Computed values

[PET-MAD-S 1.6 (machine-learned potential)] Ga3AlAs2Sb2 (P3m1), -2% (11-20) biaxial strain: lowest optical phonon at the zone centre (negative if imaginary) = 42.10 cm⁻¹
[r2SCAN meta-GGA] Mg2V2O7 (C2/m), -1% biaxial strain in the (100) plane: lowest optical phonon at the zone centre (negative if imaginary) = 61.73 cm⁻¹, mean electronic relative permittivity = 4.035, long-wavelength refractive index (mean over directions) = 2.009
[MACE-MPA-0 (machine-learned potential)] NbAgRu (P63/mmc): lowest optical phonon at the zone centre (negative if imaginary) = -57.40 cm⁻¹
[HSE06 hybrid DFT] YScZn6 (P4/mmm): lowest optical phonon at the zone centre (negative if imaginary) = 55.04 cm⁻¹
[SevenNet-0 (machine-learned potential)] Pt4Pd3In (I4/mmm), on the lattice of Pt4Pd3Al: lowest optical phonon at the zone centre (negative if imaginary) = 67.29 cm⁻¹
[PET-OMat-S (machine-learned potential)] InGeSb2 (R-3m): lowest optical phonon at the zone centre (negative if imaginary) = 70.63 cm⁻¹
[r2SCAN meta-GGA] Mg5S2SeTe2 (R3m): lowest optical phonon at the zone centre (negative if imaginary) = 29.83 cm⁻¹
[DFT (PBEsol)] monoclinic ZrMo2O8 (C2/c): lowest optical phonon at the zone centre (negative if imaginary) = 63.80 cm⁻¹, mean electronic relative permittivity = 4.961, long-wavelength refractive index (mean over directions) = 2.227
[r2SCAN meta-GGA] CaAg (Cmcm): lowest optical phonon at the zone centre (negative if imaginary) = 76.90 cm⁻¹
[PET-OMat-S (machine-learned potential)] Mg5Cu3 (Cmmm): lowest optical phonon at the zone centre (negative if imaginary) = 50.02 cm⁻¹
[r2SCAN meta-GGA] CrCu4In (F-43m): lowest optical phonon at the zone centre (negative if imaginary) = 91.43 cm⁻¹
[r2SCAN meta-GGA] GaAlB2N4 (Amm2), -2.25% (001) biaxial strain: lowest optical phonon at the zone centre (negative if imaginary) = 203.1 cm⁻¹